At the r2SCAN level, Ba2CuWO6(112) surface in I4/mmm (terminated by half a plane of O, with O beneath) shows an offset of occupied surface levels above the VB edge of 0.42 eV, an offset of the empty surface band minimum below the bulk CBM of 0.44 eV and an isotropic surface stress f (tensile positive) of 0.5 N/m.

According to r²SCAN+rVV10, Mg2Sn2AsP3(001) surface in C2 (terminated by half a plane of As, with Mg beneath) has an offset of occupied surface levels above the VB edge of 0.10 eV, an offset of the empty surface band minimum below the bulk CBM of 0.23 eV and an isotropic surface stress f (tensile positive) of 2.1 N/m.

According to r²SCAN+U, the (010) surface of Cr2SiO4 in Fddd (ending in CrO2 over Si) has an offset of occupied surface levels above the VB edge of 0.59 eV, an offset of the empty surface band minimum below the bulk CBM of 0.36 eV and an isotropic surface stress f (tensile positive) of -0.2 N/m.

According to r2SCAN, HfZr3O8(10-2) surface in P-1 (terminated by 4 O, with 2 O beneath) has an offset of occupied surface levels above the VB edge of 0.18 eV and an isotropic surface stress f (tensile positive) of 0.2 N/m.

At the r²SCAN+rVV10 level, the (10-10) surface of Ba4Ge3S9Cl2 in P63 (ending in S (out of BaS) over half a plane of Cl, Ba (out of BaS) and S) shows an offset of occupied surface levels above the VB edge of 0.63 eV and an isotropic surface stress f (tensile positive) of 0.3 N/m.

At the r2SCAN level, tetragonal YOF(101) surface (OF-terminated, with Y beneath) shows an offset of occupied surface levels above the VB edge of 0.15 eV, an offset of the empty surface band minimum below the bulk CBM of 0.34 eV and an isotropic surface stress f (tensile positive) of 2.6 N/m.

At the r2SCAN level, Pr2O2Se(10-10) surface in P-3m1 (terminated by half a plane of Se, with PrO beneath) (remark: 4f levels left out) shows an offset of occupied surface levels above the VB edge of 0.15 eV and an isotropic surface stress f (tensile positive) of -0.2 N/m.

At the r2SCAN level, the (111) surface of bixbyite In2O3 in Ia-3 (ending in 3 O over 3 O and 3 O) shows an offset of occupied surface levels above the VB edge of 0.44 eV and an isotropic surface stress f (tensile positive) of 2.2 N/m.